First-principles data

| crystal | symmetry | functional | average volume per atom [Å^3/atom] |
|---|---|---|---|
| trigonal In2 Mg1 Tb3 | P-3m1 | r2SCAN+rVV10 | 26.2 |